First-principles data

1. La8Zr [I4/mmm]: r2SCAN average La Bader charge 0.12 e, average Zr Bader charge -0.94 e
2. cesium gadolinium sulfate [P-3]: r2SCAN average Cs Bader charge 0.93 e, average Gd Bader charge 2.33 e, average S Bader charge 4.11 e, average O Bader charge -1.44 e
3. Hg4TeSe2S [I-42m]: r2SCAN+rVV10 average Hg Bader charge 0.40 e, average Te Bader charge -0.15 e, average Se Bader charge -0.44 e, average S Bader charge -0.58 e
4. AlCr2O8Sr [Cm]: r2SCAN+U average Sr Bader charge 1.70 e, average Al Bader charge 2.61 e, average Cr Bader charge 2.18 e, average O Bader charge -1.08 e
5. CuInMg2Se4 [Cm]: r2SCAN+rVV10 average Cu Bader charge 0.43 e, average Mg Bader charge 1.64 e, average In Bader charge 1.13 e, average Se Bader charge -1.21 e
6. Fr2NaScAt6 [Fm-3m]: r2SCAN+rVV10 average Fr Bader charge 0.83 e, average Na Bader charge 0.85 e, average Sc Bader charge 1.74 e, average At Bader charge -0.71 e
7. Bi2Pd5 [C2/m]: r2SCAN average Pd Bader charge -0.23 e, average Bi Bader charge 0.58 e
8. Ag2AsMnSe4 [I-4]: r2SCAN+rVV10 average Ag Bader charge 0.34 e, average Mn Bader charge 1.09 e, average As Bader charge 0.63 e, average Se Bader charge -0.60 e
9. BaMg3TiN4 [Cm]: r2SCAN average Ba Bader charge 1.37 e, average Mg Bader charge 1.68 e, average Ti Bader charge 1.95 e, average N Bader charge -2.09 e
10. Ag7F12Y [P-1]: r2SCAN average Ag Bader charge 0.91 e, average Y Bader charge 2.39 e, average F Bader charge -0.73 e
11. Br5CaCuK2 [Cmc2_1]: r2SCAN+rVV10 average K Bader charge 0.84 e, average Ca Bader charge 1.55 e, average Cu Bader charge 0.50 e, average Br Bader charge -0.75 e
12. NiPd4Pt3 [I4/mmm]: r2SCAN average Ni Bader charge 0.46 e, average Pd Bader charge 0.05 e, average Pt Bader charge -0.22 e